Computed values

DFT (PBEsol) predicts that yttrium-doped ZrO2 in the polar Pca2_1 phase, Y on 6.25% of cation sites with compensating V_O on 1.56% of O sites (ε = -3% (biaxial), (111) film, Zr30Y2O63 SQS supercell, uniform P reversal along the tetragonal-mediated path) (remark: the same calculation in r2SCAN+rVV10 missed its lab check; real films switch at far lower fields) has a forward intrinsic coercive field (maximum-slope estimate from the switching path) of 8.4 MV/cm and an Ec (intrinsic, max. path slope, backward) of 6.8 MV/cm.

PBE0-D3(BJ)//ωB97X-D3(BJ) predicts that the gas-phase dissociative electron attachment e⁻ + ZrF4(NHMe2) → ZrF3(NHMe2) + F⁻ (remark: not checked against measurements) has an Eth (thermochemical, 0 K) of 3.38 eV.

DFT (PBEsol) predicts that Al on Au's site in Au [Fm-3m] (remark: this method missed its lab check) has a relaxation volume ΔV_rel of -2.0 Å³, a rate of change of formation energy with (111) in-plane biaxial tensile strain of 14 meV/% and a strain derivative of the defect formation energy under uniaxial tension along [100] of 2 meV/%.

DFT (r2SCAN) predicts that single hydrogen atom at an oxygen vacancy site in amorphous In-Ga-Sn oxide, cation ratio In:Ga:Sn = 4:1:1 (two H–In bonds (1.95 Å, 2.08 Å), first O neighbour of H at 2.55 Å, defect in the +1 charge state) (remark: a learned potential made the glass; this method's wavenumbers just missed their lab check) has a frequency of the highest harmonic H mode of 1084 cm-1 and a net charge on H by Bader partitioning of -0.47 e.

rev-vdW-DF2 gives MoF5 on Si-terminated tetragonal MoSi2(112) (remark: this method missed its lab check) an E_ads (negative if bound) of -2.75 eV and a formation energy relative to Mo(s), HF(g) and H2(g) of -3.37 eV.

r2SCAN+rVV10 gives SiH3 adsorbed on Ru(0001) precovered with 1 ML H in fcc hollows (molecular adsorption, coverage 0.99 nm⁻²) (remark: a bond of the surface opens) a Bader charge on the adsorbate (net, positive for electron loss) of 0.54 e, a ΔΦ of -0.27 eV and an absolute value of the Hirshfeld magnetic moment on the adsorbate of 0.00 μB.

HSE06-D3//r2SCAN+rVV10 predicts that adsorbed H2O on a bare β-Si3N4 (10-10) surface (molecular adsorption, coverage 0.76 nm⁻²) (remark: not checked against measurements) has an adsorption energy E_ads (negative = exothermic) of -1.47 eV.

PBEsol on r2SCAN geometries predicts that one impact of a neutral 25 eV Ar atom on (100) surface of silicon, initially bare with p(2×2) buckled dimers, after addition of 10.2 chlorine atoms per square nanometer (incident along the normal, aimed at a point 0.1 Å from the middle of the widest gap between the top atoms, on a line that passes 0.29 Å from Cl 1.1 Å below the top and 0.60 Å from Si 3.0 Å below the top, slab at 0 K, at the moment of the greatest force on the projectile) (remark: not checked against measurements; one trajectory, not a mean) has an E_pot − E_pot(slab at rest, projectile at ∞) of 12.42 eV.